[r²SCAN+rVV10] cubic Cs2NaSbCl6: formation energy from the elements = -1.9 eV per atom
[HSE06 hybrid DFT] Mn2Ge3O8 (space group P4_332, No. 212): formation energy from the elements = -1.8 eV per atom
[HSEsol] Hf2AsN2 (space group C2/m): formation energy from the elements = -1.5 eV per atom
[r2SCAN meta-GGA] Ta3In (space group P4/nmm, No. 129): formation energy from the elements = 0.1 eV per atom
[r2SCAN meta-GGA] NiPt2Ag (space group R-3m, No. 166): formation energy from the elements = -0.1 eV per atom
[r²SCAN+U] VMoO5 (space group C2/m, No. 12): formation energy from the elements = -2.1 eV per atom
[HSE06 hybrid DFT] Hf11WN16 (space group P-4, No. 81): formation energy from the elements = -1.5 eV per atom
[r2SCAN meta-GGA] Mo5InB5 (space group Cmmm, No. 65): formation energy from the elements = -0.5 eV per atom
[HSE06 hybrid DFT] Mg3B2N4 (space group Ccce): formation energy from the elements = -0.8 eV per atom
[r2SCAN meta-GGA] Zn2GaF7 (space group P-1): formation energy from the elements = -2.7 eV per atom
[r2SCAN meta-GGA] Ba2Zr2O5 (space group P4/mmm, No. 123): formation energy from the elements = -3.2 eV per atom
[r2SCAN meta-GGA] PdSn (space group Pnma, No. 62): formation energy from the elements = -0.5 eV per atom